Computed values

r2SCAN run on monoclinic Mg5Tc2N8 [Pm] finished: formation enthalpy = -0.6 eV per atom
r2SCAN run on CaPt2Sn [Cmcm] finished: formation enthalpy = -0.8 eV per atom
r2SCAN+rVV10 run on monoclinic CsGeSe2 [C2/m] finished: formation enthalpy = -0.8 eV per atom
r2SCAN run on TiRu3 [Pm-3m] finished: formation enthalpy = -0.2 eV per atom
SCAN run on triclinic Cu4Al4TeS7 [P1] finished: formation enthalpy = -0.9 eV per atom
r2SCAN run on tetragonal Gd2MoO6 [I41/acd] finished: formation enthalpy = -3.1 eV per atom
r2SCAN run on Ti9O2N8 [C2/m] finished: formation enthalpy = -2.1 eV per atom
r2SCAN+rVV10 run on rhombohedral La3GaO6 [R-3], without spin polarization finished: formation enthalpy = -3.3 eV per atom
r2SCAN run on orthorhombic Be2GaPN4 [Pmn21] finished: formation enthalpy = -1.1 eV per atom
LDA run on Rh5Cd2B2As [P4/mbm] finished: formation enthalpy = -0.4 eV per atom
r2SCAN run on trigonal Hf2N2Te [P-3m1] finished: formation enthalpy = -1.6 eV per atom
r2SCAN run on TlBa2W2ReO12 [C2/c] finished: formation enthalpy = -2.5 eV per atom
r2SCANh run on triclinic Cu16HgIn8Al8S31 [P1] finished: formation enthalpy = -0.8 eV per atom
r2SCAN run on tetragonal Cu4Te2SI [I-42m] finished: formation enthalpy = -0.2 eV per atom
r2SCAN run on Mg2ScAlO5 [R3m] finished: formation enthalpy = -3.3 eV per atom
r2SCAN run on rhombohedral Sc2FeCo3 [R-3m] finished: formation enthalpy = -0.3 eV per atom